Simulation summary

With HSE, we obtain for arsenic on the gallium site near the interface of Al2O3 on cation-terminated In0.5Ga0.5As(001) (0.6 Å from interface 1 toward the In0.5Ga0.5As bulk, top cation-terminated (001) In0.5Ga0.5As/Al2O3 boundary, bonds to 2 As + 2 O) (remark: one site in one model; one charge is only metastable; not converged with the cell's size; this method missed its lab check) a 0/-1 CTL relative to the In0.5Ga0.5As VBM of 1.64 eV, an E_CBM(In0.5Ga0.5As) − ε(0/-1) of -1.12 eV, a 0/-1 CTL referenced to the VBM of amorphous Al2O3 of 4.00 eV, a trap level (0/-1) below E_C of a-Al2O3 of 1.44 eV, a 0/-2 CTL relative to the In0.5Ga0.5As VBM of 1.63 eV and an E_CBM(In0.5Ga0.5As) − ε(0/-2) of -1.11 eV.

Calculations on an As vacancy near the pseudomorphic In0.5Ga0.5As/InP(001) interface (in the In0.5Ga0.5As, 0.8 Å away from interface 1, site bonded to 1 gallium and 3 indium atoms) with r²SCAN (remark: one site in one model; one charge is only metastable; not converged with the cell's size; the same calculation in HSE06 missed its lab check) yield a -1/-2 CTL relative to the In0.5Ga0.5As VBM of 0.83 eV and a -2/-3 CTL relative to the In0.5Ga0.5As VBM of 0.96 eV.